Relaxed structures from a DFT study of these cases:
- an N dangling bond (backed by three Ga) with added F near the interface of Al2SiO5 on GaN(0001)
- an N dangling bond (backed by three Ga) near the interface of Al2SiO5 on GaN(0001)

They can include metastable forms and reference structures, such as a clean host or a free molecule. Learned potentials proposed many of the starting structures, and made any amorphous part.

A periodic cell (Al30FGa75H3N75O76Si15), relaxed in r2SCAN:
275
Lattice="11.4785 0 0 -0.4415 11.47 0 0.5053 -0.5656 23.5528" pbc="T T T"
N 3.586 0.915 0.049
N 4.982 6.299 0.001
N 10.283 7.841 0.044
N 7.252 8.604 0.037
N 1.01 10.139 0.044
N 0.47 1.668 0.059
N 2.714 3.964 0.079
N 9.392 10.872 0.074
N 8.074 5.574 0.192
Ga 8.463 0.722 0.49
Ga 5.379 1.477 0.519
Ga 7.554 3.696 0.52
Ga 3.639 7.542 0.547
Ga 10.684 3.002 0.646
Ga 4.523 4.523 0.58
Ga 1.44 5.293 0.636
Ga 0.59 8.335 0.649
Ga 5.862 9.839 0.56
Ga 2.828 10.552 0.603
Ga 2.251 2.193 0.692
Ga 9.929 6.022 0.653
Ga 6.664 6.875 0.68
Ga 8.947 9.082 0.718
Ga -0.32 11.382 0.715
N 8.476 0.694 2.476
N 5.401 1.446 2.495
N 7.603 3.753 2.497
N 3.618 7.566 2.544
N 5.856 9.884 2.531
N 2.296 2.196 2.618
N 10.693 2.983 2.593
N 4.516 4.504 2.556
N 1.436 5.296 2.587
N 9.839 6.046 2.597
N 6.722 6.824 2.621
N 0.565 8.335 2.586
N 8.954 9.104 2.638
N 2.765 10.619 2.565
N -0.338 11.381 2.634
Ga 6.722 0.189 3.174
Ga 3.647 0.926 3.204
Ga 8.913 2.474 3.17
Ga 5.838 3.235 3.163
Ga 2.759 3.998 3.201
Ga 11.155 4.764 3.226
Ga 8.05 5.531 3.193
Ga 4.941 6.291 3.188
Ga 1.886 7.066 3.238
Ga 10.282 7.828 3.245
Ga 7.165 8.609 3.223
Ga 4.088 9.343 3.185
Ga 1.01 10.117 3.239
Ga 9.357 10.904 3.224
Ga 0.532 1.703 3.251
N 6.725 0.185 5.136
N 8.926 2.468 5.128
N 5.839 3.235 5.123
N 8.052 5.527 5.147
N 4.948 6.293 5.144
N 4.077 9.354 5.149
N 3.633 0.934 5.162
N 0.541 1.697 5.198
N 2.748 3.991 5.159
N 11.15 4.76 5.168
N 1.871 7.065 5.184
N 10.273 7.835 5.188
N 7.163 8.601 5.171
N 0.992 10.123 5.187
N 9.369 10.895 5.171
Ga 11.578 -0.088 5.833
Ga 8.487 0.694 5.795
Ga 5.396 1.459 5.779
Ga 2.314 2.212 5.817
Ga 10.689 2.978 5.791
Ga 7.601 3.739 5.772
Ga 4.514 4.511 5.778
Ga 1.438 5.274 5.802
Ga 9.823 6.039 5.783
Ga 6.711 6.804 5.773
Ga 3.645 7.572 5.803
Ga 0.561 8.345 5.836
Ga 8.93 9.106 5.805
Ga 5.832 9.872 5.797
Ga 2.759 10.621 5.824
N 8.499 0.69 7.745
N 5.382 1.464 7.727
N 10.697 2.978 7.741
N 7.602 3.735 7.724
N 4.503 4.512 7.729
N 1.437 5.277 7.749
N 9.833 6.04 7.725
N 6.705 6.8 7.723
N 3.645 7.566 7.747
N 5.826 9.872 7.749
N 11.567 -0.095 7.799
N 2.305 2.205 7.786
N 0.57 8.36 7.787
N 8.932 9.096 7.757
N 2.748 10.617 7.789
Ga 6.717 0.2 8.346
Ga 8.052 5.536 8.313
Ga 3.641 0.924 8.415
Ga 0.523 1.698 8.399
Ga 8.937 2.475 8.378
Ga 5.822 3.249 8.366
Ga 2.753 4.006 8.398
Ga 11.153 4.761 8.363
Ga 4.944 6.283 8.404
Ga 1.891 7.059 8.399
Ga 10.276 7.826 8.371
Ga 7.155 8.583 8.366
Ga 4.07 9.329 8.432
Ga 9.349 10.87 8.431
Ga 0.991 10.139 8.479
N 8.072 5.55 10.239
N 6.709 0.229 10.268
N 8.947 2.491 10.337
N 5.811 3.265 10.311
N 11.166 4.755 10.314
N 1.895 7.054 10.331
N 10.307 7.814 10.307
N 7.141 8.57 10.306
N 3.636 0.915 10.386
N 0.5 1.693 10.362
N 2.74 4.006 10.367
N 4.935 6.261 10.361
N 4.068 9.299 10.383
N 9.306 10.857 10.411
N 0.977 10.17 10.495
Ga 5.401 1.466 10.941
Ga 2.285 2.206 10.892
Ga 7.595 3.795 10.853
Ga 9.829 6.041 10.859
Ga 6.713 6.78 10.892
Ga 5.842 9.885 10.898
Ga 8.435 0.716 10.966
Ga 10.696 3.006 10.982
Ga 4.499 4.509 11.05
Ga 1.431 5.3 10.968
Ga 0.581 8.322 10.954
Ga 8.907 9.017 11.012
Ga 11.484 -0.064 11.053
Ga 3.639 7.525 11.12
Ga 2.815 10.591 11.122
H 9.014 8.643 12.489
O 5.993 10.36 12.605
O 7.564 3.833 12.699
O 9.786 5.679 12.705
O 6.824 6.408 12.678
O 8.34 1.089 12.833
O 5.447 1.818 12.8
O 2.225 2.096 12.754
O 0.959 8.177 12.765
O 11.081 0.373 12.904
O 11.092 3.158 12.89
O 4.157 4.165 12.915
O 1.179 5.454 12.869
O 3.565 7.078 12.897
O 3.298 10.424 12.888
Al 7.103 2.266 13.413
Al 0.606 1.778 13.519
Al 11.131 4.834 13.493
Al 8.178 5.436 13.501
Al 3.859 2.241 13.608
Al 2.144 6.664 13.795
Al 9.495 0.176 13.878
O 8.122 10.091 14
Si 6.435 10.085 14.093
Si 0.542 8.823 14.191
Al 6.341 7.048 14.286
Si 4.273 4.767 14.448
O 1.322 10.212 14.442
Si 2.865 10.793 14.381
O 10.482 8.901 14.467
O 3.45 0.892 14.642
O 8.118 7.042 14.613
O 5.924 8.656 14.62
Al 8.825 8.639 14.843
O 8.732 4.485 14.872
O 5.557 5.6 14.85
O 7.092 2.417 15.083
O 4.08 3.255 15.137
O 2.946 5.521 15.098
O 1.137 7.54 15.091
O 6.46 -0.27 15.153
O 0.768 1.722 15.195
O 11.182 5.235 15.274
O 9.716 0.736 15.46
O 3.542 10.274 15.843
Si 9.741 4.745 16.027
Al 0.089 6.74 16.449
O 8.622 9.244 16.412
Al 5.601 -0.364 16.647
Al 1.045 0.793 16.563
Si 6.652 2.445 16.578
O 5.283 1.529 16.834
Al 3.592 2.411 16.754
O 10.082 3.333 16.813
O 1.788 3.505 16.932
O 0.745 10.552 16.874
Al 9.476 1.367 16.997
Al 2.785 5.054 16.961
O 9.682 6.092 16.967
O 6.604 3.892 17.241
O 2.667 0.968 17.295
O 1.466 6.179 17.422
O 11.143 8.13 17.422
Al 2.647 10.631 17.396
O 7.757 1.6 17.515
Al 11.711 3.225 17.634
O 3.894 6.627 17.67
O 6.717 6.786 17.71
O 6.519 10.142 17.742
O 3.997 3.894 17.757
Si 8.131 9.707 17.822
O 11.299 1.38 17.866
Si 0.38 9.408 17.983
O 9.355 -0.278 18.225
Al 8.429 6.733 18.241
O 2.017 9.051 18.202
O 4.201 10.811 18.215
Al 2.419 7.324 18.447
Si 5.327 6.91 18.499
Al 5.549 4.081 18.61
O 8.417 8.453 18.815
O 11.3 4.126 19.052
Al 10.741 0.142 19.243
Al 5.44 10.07 19.212
O 11.235 10.187 19.217
O 8.825 5.311 19.306
O 4.977 8.311 19.265
Al 7.519 1.723 19.367
O 9.14 2.546 19.44
O 5.38 5.606 19.531
O 6.135 2.759 19.623
Si 9.783 4.083 19.638
O 7.094 0.071 19.951
O 2.088 6.948 20.052
O 10.678 0.882 20.895
O 5.36 10.025 21.082
O 10.221 3.74 21.235
O 9.461 7.461 21.201
O 1.756 -0.365 21.304
O 7.645 1.964 21.335
O 1.417 2.562 21.312
O 2.361 4.708 21.318
O 6.37 7.496 21.343
O 4.557 2.386 21.43
O 2.963 9.067 21.355
O 8.047 9.871 21.354
Al 9.431 2.132 21.503
Si 6.159 2.834 21.5
O 6.458 4.389 21.488
Al 5.657 5.888 21.505
O 0.294 6.009 21.466
Si 2.431 6.34 21.496
O 4.057 6.692 21.517
Al 4.625 8.443 21.532
O 0.306 8.63 21.452
Si 6.758 10.809 21.474
Al 0.486 4.219 21.6
Al 7.954 8.143 21.676
Al 0.824 0.986 21.752
Al 3.062 3.159 21.786
Si 10.901 7.325 21.83
Si 1.556 9.603 21.818
F 8.61 5.338 22.321
H 4.055 0.372 22.58
H 9.898 10.227 22.607
N 7.18 -0.342 23.259
N 9.467 1.934 23.411
N 6.296 2.661 23.424
N 2.32 6.519 23.374
N 11.702 4.171 23.531
N 4.642 8.74 23.502

A periodic cell (Al30FGa75H3N75O76Si15, charge +3, net moment 1 μB), relaxed in r2SCAN:
275
Lattice="11.4785 0 0 -0.4415 11.47 0 0.5053 -0.5656 23.5528" pbc="T T T"
N 10.326 7.836 0.03
N 7.288 8.57 0.027
N 1.05 10.135 0.034
N 3.619 0.909 0.065
N 0.499 1.664 0.059
N 2.736 3.949 0.092
N 9.429 10.859 0.074
N 8.071 5.546 0.152
N 4.988 6.278 0.382
Ga 8.513 0.717 0.495
Ga 5.417 1.444 0.517
Ga 7.575 3.671 0.541
Ga 10.715 2.996 0.648
Ga 9.944 6.01 0.615
Ga 3.609 7.586 0.583
Ga 5.929 9.838 0.585
Ga 2.847 10.572 0.633
Ga 2.272 2.18 0.703
Ga 4.509 4.436 0.662
Ga 1.472 5.287 0.652
Ga 6.762 6.878 0.737
Ga 0.619 8.337 0.661
Ga 8.987 9.076 0.715
Ga -0.288 11.377 0.713
N 8.506 0.683 2.483
N 5.43 1.428 2.499
N 7.623 3.738 2.514
N 5.891 9.869 2.547
N 2.317 2.185 2.629
N 10.715 2.977 2.594
N 4.528 4.476 2.619
N 1.457 5.29 2.599
N 9.848 6.037 2.569
N 3.636 7.57 2.57
N 0.583 8.329 2.595
N 8.977 9.093 2.639
N 2.788 10.61 2.583
N -0.314 11.37 2.637
N 6.757 6.817 2.664
Ga 6.752 0.181 3.181
Ga 3.671 0.922 3.212
Ga 0.552 1.694 3.25
Ga 8.939 2.464 3.174
Ga 5.865 3.209 3.186
Ga 2.762 3.982 3.229
Ga 11.169 4.76 3.217
Ga 8.079 5.508 3.209
Ga 4.96 6.279 3.204
Ga 10.298 7.814 3.243
Ga 4.117 9.345 3.202
Ga 1.03 10.109 3.246
Ga 9.384 10.893 3.227
Ga 1.899 7.058 3.252
Ga 7.199 8.607 3.253
N 6.741 0.176 5.146
N 8.944 2.461 5.135
N 5.857 3.222 5.143
N 3.652 0.927 5.171
N 0.557 1.693 5.199
N 2.757 3.984 5.18
N 11.16 4.758 5.167
N 8.072 5.516 5.163
N 4.963 6.287 5.157
N 1.886 7.06 5.197
N 10.286 7.826 5.202
N 7.185 8.595 5.206
N 4.097 9.348 5.164
N 1.01 10.114 5.197
N 9.386 10.883 5.19
Ga 0.124 -0.089 5.82
Ga 8.498 0.692 5.786
Ga 5.411 1.448 5.787
Ga 2.329 2.202 5.816
Ga 10.706 2.974 5.783
Ga 7.618 3.728 5.775
Ga 4.528 4.501 5.777
Ga 1.448 5.268 5.803
Ga 9.839 6.028 5.785
Ga 6.726 6.788 5.771
Ga 3.661 7.565 5.806
Ga 0.578 8.339 5.835
Ga 8.952 9.097 5.816
Ga 5.845 9.871 5.802
Ga 2.776 10.617 5.824
N 5.394 1.453 7.74
N 10.707 2.974 7.74
N 7.611 3.732 7.732
N 4.514 4.506 7.732
N 9.842 6.033 7.743
N 6.712 6.786 7.732
N 11.592 -0.092 7.797
N 8.497 0.697 7.75
N 2.32 2.199 7.788
N 1.444 5.273 7.752
N 3.656 7.56 7.755
N 0.581 8.354 7.806
N 8.944 9.092 7.826
N 5.827 9.869 7.769
N 2.756 10.611 7.794
Ga 8.058 5.526 8.315
Ga 7.124 8.563 8.324
Ga 6.72 0.197 8.356
Ga 3.649 0.918 8.411
Ga 0.542 1.705 8.387
Ga 8.948 2.484 8.37
Ga 5.829 3.242 8.358
Ga 2.763 4 8.384
Ga 11.168 4.749 8.359
Ga 4.946 6.27 8.401
Ga 1.907 7.046 8.394
Ga 10.312 7.794 8.35
Ga 4.061 9.322 8.431
Ga 9.375 10.919 8.364
Ga 1.007 10.139 8.477
N 8.072 5.544 10.248
N 6.711 0.213 10.298
N 8.955 2.493 10.338
N 5.815 3.258 10.308
N 11.167 4.758 10.313
N 1.898 7.05 10.327
N 7.134 8.559 10.336
N 3.64 0.908 10.386
N 0.509 1.695 10.356
N 2.742 4.004 10.354
N 4.941 6.256 10.364
N 10.304 7.814 10.391
N 4.059 9.291 10.393
N 9.324 10.893 10.413
Ga 8.921 9.063 10.55
N 0.985 10.169 10.506
Ga 7.59 3.782 10.845
Ga 5.394 1.473 10.934
Ga 2.296 2.209 10.874
Ga 9.822 6.004 10.875
Ga 6.707 6.744 10.907
Ga 5.807 9.889 10.882
Ga 11.522 -0.05 11.048
Ga 8.431 0.744 10.955
Ga 10.708 3.005 10.974
Ga 4.497 4.498 11.033
Ga 1.438 5.293 10.955
Ga 0.623 8.326 10.967
Ga 3.642 7.509 11.124
Ga 2.821 10.599 11.135
O 6.083 10.167 12.635
O 2.237 2.086 12.739
O 7.553 3.81 12.695
O 9.78 5.669 12.721
O 6.855 6.429 12.702
O 8.328 1.047 12.841
O 5.454 1.772 12.806
O 1.175 5.454 12.845
O 1.01 8.163 12.768
O 11.083 0.386 12.893
O 11.093 3.148 12.883
O 4.168 4.134 12.889
O 3.582 7.063 12.899
H 8.026 9.783 12.936
O 3.342 10.464 12.908
Al 7.093 2.251 13.42
Al 0.634 1.788 13.503
Al 11.146 4.823 13.482
Al 8.174 5.393 13.494
Al 3.865 2.231 13.591
Al 2.137 6.665 13.77
Al 9.555 0.29 13.893
O 8.154 9.984 13.88
Si 0.542 8.808 14.179
Si 6.269 9.987 14.181
Al 6.34 6.993 14.33
O 10.449 8.881 14.334
Si 4.25 4.748 14.417
O 1.301 10.209 14.413
Si 2.836 10.812 14.387
O 8.122 7.036 14.636
O 3.416 0.913 14.665
O 5.845 8.571 14.736
O 5.543 5.553 14.845
O 8.674 4.465 14.886
O 2.907 5.487 15.04
Al 8.894 8.546 14.966
O 7.115 2.317 15.095
O 4.073 3.242 15.114
O 1.103 7.525 15.084
O 6.473 -0.334 15.219
O 0.689 1.644 15.172
O 11.162 5.202 15.254
O 9.624 0.675 15.517
O 3.519 10.28 15.835
Si 9.724 4.705 16.007
O 8.448 9.407 16.334
Al 11.55 6.702 16.444
Al 0.989 0.774 16.573
Si 6.643 2.412 16.58
Al 5.546 -0.331 16.701
Al 3.527 2.364 16.685
O 5.257 1.509 16.833
O 10.055 3.297 16.786
O 1.725 3.465 16.83
Al 2.716 5.005 16.882
O 9.676 6.069 16.933
O 0.695 10.527 16.852
Al 9.441 1.362 17.056
O 6.527 3.883 17.173
O 2.623 0.937 17.278
O 11.056 8.141 17.32
O 1.444 6.158 17.413
Al 2.573 10.602 17.372
O 3.873 6.555 17.459
O 6.752 6.801 17.497
O 7.726 1.643 17.593
Al 11.682 3.212 17.615
O 3.897 3.838 17.721
Si 8.103 9.757 17.838
O 11.283 1.376 17.878
O 6.494 10.227 17.883
Si 0.323 9.375 17.956
O 1.962 8.997 18.149
O 9.36 -0.274 18.227
Al 8.43 6.718 18.176
Si 5.322 6.872 18.194
O 4.119 10.769 18.216
Al 2.465 7.294 18.388
Al 5.448 4.003 18.511
O 8.424 8.436 18.722
O 11.309 4.219 18.967
O 4.896 8.181 19.047
Al 5.28 9.873 19.141
O 11.197 10.152 19.2
Al 10.73 0.135 19.281
O 8.794 5.333 19.289
O 5.405 5.607 19.293
O 9.223 2.607 19.407
Al 7.56 1.934 19.471
Si 9.827 4.152 19.621
O 6.091 2.881 19.674
O 2.246 6.93 20.013
O 7.484 0.371 20.284
O 10.696 0.932 20.904
O 5.509 9.999 20.927
Al 5.575 6.004 21.01
O 10.304 3.828 21.211
O 9.536 7.347 21.198
O 1.746 -0.36 21.281
O 1.47 2.574 21.318
O 2.468 4.699 21.32
O 6.416 7.492 21.26
O 3.044 9.166 21.33
O 7.708 2.553 21.359
O 0.386 8.616 21.421
O 8.14 9.765 21.359
O 4.576 2.214 21.475
Al 9.462 2.229 21.513
O 0.477 6.041 21.48
Si 2.441 6.331 21.494
Si 6.905 10.77 21.471
Si 6.083 2.92 21.59
Al 0.576 4.213 21.614
O 4.1 6.753 21.59
Al 0.846 1.005 21.75
O 5.791 4.505 21.73
Al 8.026 8.054 21.672
Al 4.655 8.515 21.653
Al 3.141 3.135 21.792
Si 10.986 7.32 21.826
Si 1.603 9.629 21.806
F 8.391 5.214 22.268
H 4.091 0.391 22.596
H 9.925 10.217 22.607
N 7.236 -0.378 23.251
N 9.492 1.933 23.411
N 2.357 6.521 23.393
N 6.307 2.653 23.469
N 11.74 4.17 23.528
N 4.691 8.765 23.539

A periodic cell (Al30FGa75H3N75O76Si15, charge +4), relaxed in r2SCAN:
275
Lattice="11.4785 0 0 -0.4415 11.47 0 0.5053 -0.5656 23.5528" pbc="T T T"
N 10.335 7.84 0.023
N 1.057 10.137 0.028
N 3.619 0.912 0.058
N 0.497 1.668 0.053
N 2.732 3.949 0.098
N 8.071 5.551 0.137
N 9.432 10.865 0.059
N 4.99 6.255 0.355
Ga 8.517 0.724 0.478
Ga 5.417 1.446 0.508
Ga 7.581 3.672 0.523
Ga 3.614 7.585 0.529
Ga 10.713 2.999 0.636
Ga 1.466 5.289 0.644
Ga 9.947 6.015 0.596
Ga 5.937 9.847 0.556
Ga 2.852 10.572 0.617
Ga 2.265 2.174 0.695
Ga 4.495 4.425 0.674
Ga 6.762 6.887 0.699
Ga 0.622 8.344 0.652
Ga 8.987 9.08 0.685
Ga -0.285 11.379 0.697
N 8.508 0.687 2.469
N 5.429 1.431 2.493
N 7.625 3.739 2.505
N 3.657 7.558 2.549
N 5.895 9.873 2.525
N 2.318 2.183 2.625
N 10.717 2.977 2.586
N 4.529 4.482 2.632
N 1.457 5.287 2.596
N 9.848 6.037 2.553
N 6.749 6.815 2.641
N 0.591 8.329 2.587
N 8.979 9.094 2.612
N 2.793 10.608 2.571
N -0.31 11.37 2.623
Ga 6.758 0.184 3.169
Ga 3.673 0.92 3.207
Ga 0.55 1.69 3.245
Ga 8.943 2.462 3.166
Ga 5.876 3.203 3.18
Ga 2.752 3.976 3.229
Ga 11.164 4.759 3.211
Ga 8.085 5.506 3.193
Ga 4.968 6.279 3.217
Ga 1.899 7.054 3.236
Ga 10.3 7.816 3.224
Ga 7.203 8.615 3.226
Ga 4.129 9.352 3.183
Ga 1.033 10.111 3.24
Ga 9.387 10.895 3.208
N 6.741 0.177 5.13
N 8.94 2.464 5.124
N 5.854 3.225 5.134
N 8.065 5.525 5.147
N 4.096 9.346 5.146
N 3.649 0.927 5.164
N 0.552 1.693 5.192
N 2.756 3.985 5.177
N 11.158 4.762 5.159
N 4.965 6.289 5.161
N 1.89 7.063 5.182
N 10.286 7.828 5.173
N 7.181 8.594 5.17
N 1.007 10.118 5.187
N 9.384 10.887 5.16
Ga 11.589 -0.089 5.829
Ga 8.501 0.691 5.789
Ga 5.408 1.447 5.786
Ga 2.321 2.199 5.822
Ga 10.701 2.977 5.787
Ga 7.616 3.733 5.774
Ga 4.524 4.503 5.788
Ga 1.442 5.273 5.804
Ga 9.835 6.042 5.784
Ga 6.727 6.804 5.785
Ga 3.657 7.572 5.814
Ga 0.569 8.345 5.832
Ga 8.949 9.105 5.801
Ga 5.848 9.871 5.798
Ga 2.77 10.617 5.826
N 8.504 0.687 7.736
N 5.392 1.456 7.729
N 10.704 2.975 7.734
N 7.609 3.733 7.721
N 4.511 4.508 7.733
N 1.443 5.276 7.746
N 9.839 6.039 7.726
N 6.714 6.8 7.733
N 5.837 9.865 7.75
N 11.579 -0.1 7.791
N 2.313 2.199 7.783
N 3.65 7.564 7.752
N 0.573 8.354 7.786
N 8.941 9.092 7.754
N 2.758 10.61 7.788
Ga 8.061 5.528 8.323
Ga 6.73 0.194 8.357
Ga 3.651 0.919 8.42
Ga 0.531 1.692 8.4
Ga 8.947 2.47 8.38
Ga 5.832 3.239 8.371
Ga 2.758 3.998 8.401
Ga 11.16 4.753 8.366
Ga 4.951 6.275 8.413
Ga 1.895 7.053 8.407
Ga 10.281 7.822 8.379
Ga 7.166 8.583 8.376
Ga 4.08 9.325 8.444
Ga 9.361 10.874 8.419
Ga 1.001 10.133 8.485
N 8.068 5.546 10.241
N 6.711 0.223 10.278
N 8.944 2.491 10.332
N 5.809 3.262 10.307
N 11.162 4.752 10.306
N 1.888 7.055 10.331
N 10.305 7.808 10.325
N 7.152 8.571 10.323
N 3.636 0.916 10.381
N 0.499 1.688 10.355
N 2.734 4.004 10.358
N 4.934 6.261 10.361
N 4.07 9.301 10.393
N 9.309 10.864 10.384
N 0.979 10.165 10.492
Ga 2.279 2.207 10.893
Ga 7.588 3.791 10.864
Ga 9.824 6.03 10.873
Ga 6.71 6.778 10.909
Ga 5.835 9.891 10.925
Ga 8.44 0.721 10.973
Ga 5.396 1.466 10.954
Ga 10.692 3.004 10.984
Ga 4.491 4.508 11.05
Ga 1.425 5.299 10.973
Ga 0.581 8.326 10.98
Ga 8.911 9.047 10.999
Ga 11.481 -0.066 11.052
Ga 3.629 7.528 11.133
Ga 2.806 10.603 11.131
H 9.097 8.783 12.503
O 5.981 10.332 12.642
O 7.546 3.817 12.702
O 9.771 5.66 12.704
O 6.816 6.403 12.684
O 8.34 1.064 12.837
O 5.445 1.801 12.808
O 2.216 2.074 12.751
O 1.153 5.461 12.85
O 0.924 8.181 12.789
O 11.061 0.353 12.889
O 11.087 3.143 12.876
O 4.146 4.154 12.888
O 3.531 7.086 12.896
O 3.293 10.499 12.894
Al 7.107 2.249 13.426
Al 0.591 1.756 13.498
Al 11.123 4.818 13.489
Al 8.166 5.425 13.505
Al 3.854 2.239 13.598
Al 2.101 6.675 13.791
Al 9.492 0.149 13.887
O 8.096 10.062 14.036
Si 6.402 10.052 14.143
Si 0.506 8.834 14.219
Al 6.332 7.032 14.305
Si 4.245 4.767 14.419
O 1.295 10.228 14.428
Si 2.829 10.822 14.391
O 10.446 8.936 14.508
O 8.113 7.034 14.607
O 3.412 0.928 14.687
O 5.883 8.626 14.653
O 5.521 5.595 14.843
O 8.683 4.462 14.873
Al 8.803 8.618 14.911
O 2.89 5.49 15.039
O 7.133 2.317 15.104
O 4.076 3.257 15.113
O 1.092 7.541 15.108
O 6.446 -0.313 15.214
O 0.67 1.639 15.18
O 11.159 5.199 15.26
O 9.703 0.675 15.495
O 3.501 10.276 15.834
Si 9.716 4.709 16.007
Al 11.522 6.714 16.462
O 8.5 9.192 16.475
Al 0.957 0.735 16.573
Si 6.632 2.405 16.577
Al 5.523 -0.341 16.667
Al 3.509 2.346 16.668
O 5.245 1.511 16.843
O 10.041 3.298 16.794
O 1.716 3.447 16.809
Al 2.699 4.994 16.865
O 9.669 6.069 16.936
O 0.667 10.493 16.871
Al 9.436 1.35 17.033
O 6.519 3.874 17.181
O 2.594 0.921 17.272
O 1.437 6.14 17.408
Al 2.56 10.592 17.371
O 3.87 6.571 17.462
O 6.747 6.81 17.522
O 11.073 8.084 17.467
O 7.731 1.649 17.599
Al 11.673 3.205 17.603
O 3.875 3.83 17.719
O 11.261 1.369 17.876
Si 8.096 9.712 17.901
O 6.5 10.216 17.899
Si 0.323 9.365 18.01
O 9.353 -0.296 18.23
Al 8.436 6.75 18.173
Si 5.313 6.883 18.203
O 1.971 9.004 18.179
O 4.114 10.767 18.203
Al 2.444 7.288 18.37
Al 5.426 4.011 18.499
O 8.362 8.427 18.877
O 11.317 4.203 18.974
O 4.895 8.175 19.095
Al 5.271 9.874 19.126
O 11.209 10.173 19.243
Al 10.718 0.138 19.276
O 8.803 5.355 19.294
O 5.384 5.605 19.301
Al 7.555 1.958 19.452
O 9.211 2.626 19.451
Si 9.831 4.174 19.622
O 6.104 2.937 19.705
O 2.262 6.932 20.008
O 7.503 0.422 20.308
O 10.695 0.942 20.901
O 5.52 10.026 20.916
Al 5.567 6.028 20.997
O 10.308 3.853 21.218
O 9.552 7.346 21.2
O 1.766 -0.344 21.292
O 1.472 2.578 21.317
O 2.475 4.7 21.324
O 6.408 7.51 21.267
O 3.056 9.178 21.325
O 7.703 2.594 21.404
O 0.402 8.62 21.416
O 8.152 9.801 21.372
O 4.585 2.242 21.483
Al 9.46 2.245 21.485
O 0.499 6.05 21.479
Si 2.432 6.332 21.487
Si 6.909 10.796 21.465
Si 6.087 2.946 21.592
Al 0.579 4.215 21.596
O 4.094 6.761 21.603
Al 8.037 8.079 21.6
Al 4.668 8.529 21.617
Al 0.841 1.009 21.737
Al 3.135 3.136 21.791
O 5.792 4.546 21.776
Si 11 7.328 21.817
Si 1.614 9.638 21.796
F 8.388 5.223 22.258
H 4.088 0.389 22.589
H 9.925 10.23 22.591
N 7.235 -0.366 23.25
N 9.495 1.939 23.4
N 2.357 6.518 23.397
N 6.301 2.667 23.489
N 11.741 4.173 23.521
N 7.794 8.01 23.547
N 4.697 8.766 23.522
